First-principles data

Within the learned potential PET-OMat (on structures that it relaxed and DFT didn't), EuNbO4 [C2/c] (ion: He, by: interstitial) is found to have a ML-potential diffusion barrier for interstitial He of 1.41 eV and a 3D migration barrier of interstitial He (machine-learning potential) of 2.17 eV.